We ran r2SCAN-D4//ωB97X-D3(BJ) on the reactant complex of the gas-phase reaction MoO2Br2 + cyclo[OSiH2OSiH2] → MoO2(OSiH2OSiH2Br)Br (singlet; second reactant: a molecular model of a siloxane ring of two Si; surface modeled: silica) (remark: not checked against measurements) and found that its enthalpy at 298 K relative to the separated reactants is -42.7 kJ/mol. We ran r²SCAN on wurtzite-type GaN with zinc substituted on 4.17% and niobium on 2.08% of the cation sites (stress-free, one quasi-random Ga45Zn2NbN48 cell) (remark: not checked against measurements) and found that its longitudinal sound speed along c at open circuit is 7.96 km/s. We ran r2SCAN+rVV10 on the reaction Ge-O + H2 → Ge-H + H-O of one molecule with one Ge-O bond in amorphous GeO2 (lowest found in a search over such bonds) (remark: this method missed its lab check on reaction energies; a learned potential made the glass; reducing the cations instead may be far more favourable) and found that its reaction energy (from the free gas and the empty glass, negative if favourable) is -0.76 eV. When the reaction Al(Me-amd)Cl2* → AlCl2* + Me-amd* on Al-terminated θ-CuAl2(001) (Me-amd: N,N'-dimethylacetamidinate) is calculated with harmonic transition-state theory on RPBE//rev-vdW-DF2, the log10 of the forward rate constant in s⁻¹ (200 °C) is 11.6, the log10 of the forward rate constant in s⁻¹ (300 °C) is 12.0, the log10 of the forward rate constant in s⁻¹ (400 °C) is 12.4, the log10 of the backward rate constant in s⁻¹ (300 °C, per site at unit coverages) is 6.3 and the log10 of the reaction probability per collision from the gas (300 °C) is -8.8. When an interstitial F atom beneath the tetragonal WSi2(112) surface with Si termination (1.2 F atoms/nm², most stable site 2.15 to 4.3 Å deep) is calculated with RPBE on rescaled rev-vdW-DF2 geometries (remark: the same calculation in rev-vdW-DF2 missed its lab check on pure metals; metastable, as a structure with a displaced host atom lies lower), the absorption energy (F taken from gaseous HF minus ½ H2, negative if exothermic) is 4.94 eV and the energy relative to F on the surface is 6.59 eV. We ran r²SCAN on an O atom (bonded to 1 In and 2 Ga; 3.17 Å from the defect) at an O vacancy holding one H (charge -1; as H on metal; the missing O was bonded to 2 In and 2 Ga; nearest metals Ga at 1.8 Å, Ga at 2.3 Å, In at 2.5 Å, Zn at 3.4 Å and In at 3.5 Å) in amorphous InGaZnO4 (cooled at 270 K/ps) (remark: such values missed their lab check; a learned potential made the glass; the structure isn't a minimum in HSE06; it may ionize in a larger cell; metals trap two of the electrons, and in HSE06 such forms are almost never as stable as charge +1; includes a lasting rearrangement of the glass) and found that its quadrupole coupling C_Q of ¹⁷O is 6.09 MHz and its field-gradient asymmetry η is 0.11. When the band of the Si-Cl stretch of Cl bonded to Si (mixed with the motion of the slab's own bonds; one mode per cell) at the reacting site before the step Cl* + H* → HCl(g) (at two bonded surface atoms (Si-Cl and Ge-H)) on H/Si(110) (H-capped everywhere but the reacting site) (1.3 nm² cell) is calculated with rev-vdW-DF2 (remark: not checked against measurements), the infrared intensity (per cell, field normal to the surface) is 14 km/mol. We ran RPBE-D3//r2SCAN+rVV10 on 2,2,6,6-tetramethyl-3,5-heptanedione (enol) adsorbed on hydroxylated monoclinic ZrO2(-111), with 4.5 bridging OH per nm² (coverage 0.56 per nm², intact) (remark: not checked against measurements; at best metastable, as a reacted form is lower in r2SCAN+rVV10) and found that its adsorption energy (negative if bound) is -1.05 eV. We ran harmonic transition-state theory on r2SCAN+rVV10//rev-vdW-DF2 on SiHOC(CH3)(CHC(CH3)(O))* → acac* + SiH* on Ru(10-15) (acac: acetylacetonate) (remark: the same calculation in rev-vdW-DF2 missed its lab check on barriers; the saddle has no imaginary mode on a rigid slab; a lower path, on which other bonds change too, may exist; the barrier may be far too high, as the path may not begin at the reactant's lowest pose; the saddle is mainly another motion than the bond's breaking) and found that its log10 of the backward rate constant in s⁻¹ (300 °C, per site at unit coverages) is -4.4. We ran LAK + Landauer transport on the Σ59 (553)[1-10] symmetric tilt grain boundary in fcc Rh (remark: the same calculation in r2SCAN missed its lab check) and found that its specific resistance is 0.363 fΩ m², its mean electron reflection probability is 45.1 % and its Landauer conductance per area is 1.243 ×10¹⁵ S/m². When cubic ruthenium monoaluminide (Pm-3m) (in compression along [100], other stresses relaxed) is calculated with r²SCAN (remark: past the first instability in r2SCAN), the distance between the Ru-Ru neighbours that the load stretches most (at 18% compressive strain) is 3.202 Å and the distance between the Ru-Ru neighbours that the load stretches most (at 19% compressive strain) is 3.235 Å. We ran rev-vdW-DF2 on Rh(C2H5)F2 adsorbed on the Al/Rh-terminated RhAl(110) surface and found that its shortest bond from adsorbate Rh to surface Rh is 2.62 Å, its shortest bond from adsorbate Rh to surface Al is 2.82 Å, its shortest bond from adsorbate F to surface Al is 1.81 Å, its Rh-C bond length within the adsorbate is 2.03 Å, its C-C bond length within the adsorbate is 1.51 Å and its Rh-F bond length within the adsorbate is 2.07 Å.